DFT results

CH3CH2O adsorbed on Ru(0001) precovered with 1.3 hfac per nm², 1.59 nm² cell, hfac: hexafluoroacetylacetonate by rev-vdW-DF2 => shortest adsorbate-to-substrate O–Ru bond distance 2.14 Å, intra-adsorbate C–H bond length 1.10 Å, intramolecular C–C bond length of the adsorbed species 1.51 Å, intra-adsorbate C–O bond length 1.45 Å